| formula | space group | system | method | remark | result |
|---|---|---|---|---|---|
| TaNi6Ga | P-6m2 | neutral Ni vacancy (site 2 of 2), 24-atom cell | PBEsol | - | mean density of states in a window of roughly ±0.4 eV centred on E_F 0.624 states/eV per atom |
| hexagonal Hf4CuGaC2 | P-6m2 | neutral Hf-site vacancy (site 1 of 2), supercell of 32 atoms | HSE06 | - | mean density of states in a window of roughly ±0.4 eV centred on E_F 0.414 states/eV per atom |
| monoclinic Mg5Rh6Bi | C2/m | neutral Mg on the Rh site (8-fold site), supercell of 36 atoms | HSE06 | - | mean density of states in a window of roughly ±0.4 eV centred on E_F 0.212 states/eV per atom |
| La3Al4Si6 | P-3m1 | neutral Al vacancy (site 1 of 2), 52-atom cell | rev-vdW-DF2 | - | mean density of states in a window of roughly ±0.4 eV centred on E_F 0.294 states/eV per atom |
| orthorhombic AuAl | Pnma | substitutional Fe impurity at the Au site, 12.5% Fe substitution | HSE06 | doubtful: it relaxed to a cell whose proportions differ from the given one's by over 8% | mean density of states in a window of roughly ±0.4 eV centred on E_F 0.183 states/eV per atom; spin polarization ratio near the Fermi energy -8.88 %; total spin magnetic moment of the cell 2.816 μB; max. atomic spin moment m_s 2.953 μB |
| orthorhombic VCoAs | Pnma | - | r2SCAN | - | mean density of states in a window of roughly ±0.4 eV centred on E_F 0.608 states/eV per atom; spin polarization ratio near the Fermi energy 28.87 %; max. atomic spin moment m_s 1.207 μB |
| orthorhombic CoCuCrS4 | P222 | - | rVV10 | - | mean density of states in a window of roughly ±0.4 eV centred on E_F 0.488 states/eV per atom; spin polarization ratio near the Fermi energy -56.08 %; Hill-averaged shear modulus G_H 14.62 GPa; E_Hill 37.99 GPa; highest Gamma-point phonon wavenumber of the calculated cell 455.5 1/cm; max. atomic spin moment m_s 1.468 μB |
| AgCu6 | R-3 | Pt substituting for Ag, 1 in 4 | HISS | - | mean density of states in a window of roughly ±0.4 eV centred on E_F 0.227 states/eV per atom |
| B2 RuAl | - | substitutional vanadium impurity at the Ru site, 1 out of 16 | HSE06 | - | mean density of states in a window of roughly ±0.4 eV centred on E_F 0.445 states/eV per atom |
| orthorhombic Ba2Cu2SO3 | Fmmm | - | PBEsol | - | mean density of states in a window of roughly ±0.4 eV centred on E_F 0.415 states/eV per atom; Hill-averaged shear modulus G_H 39.11 GPa; E_Hill 102.2 GPa; highest Gamma-point phonon wavenumber of the calculated cell 595.4 1/cm; Poisson's ratio ν_H in the Hill approximation 0.306; polycrystalline longitudinal sound velocity 4.888 km s⁻¹ |
| ZrSi2 | C2/c | Sn substituting for Zr, 1 in 10 | HSEsol | - | mean density of states in a window of roughly ±0.4 eV centred on E_F 0.183 states/eV per atom |
| tetragonal Pd3Al | P4/mbm | substitutional Ga impurity at the Al site, 1 out of 8 | BEEF-vdW | - | mean density of states in a window of roughly ±0.4 eV centred on E_F 0.575 states/eV per atom |
| La2PdNi4Sb3 | P-4m2 | - | r2SCAN+rVV10 | - | mean density of states in a window of roughly ±0.4 eV centred on E_F 0.656 states/eV per atom |
| ScNi9In2 | R-3m | Lu substituting for Sc, 1 in 4 | PBEsol | - | mean density of states in a window of roughly ±0.4 eV centred on E_F 1.130 states/eV per atom; spin polarization ratio near the Fermi energy -20.33 %; total spin magnetic moment of the cell 8.89 μB; max. atomic spin moment m_s 0.297 μB |
| cubic ThPt4Ge12 | Im-3 | - | HSE06 | - | mean density of states in a window of roughly ±0.4 eV centred on E_F 0.384 states/eV per atom |
| monoclinic PdAgF4 | C2/c | - | OFR2 | - | mean density of states in a window of roughly ±0.4 eV centred on E_F 0.509 states/eV per atom |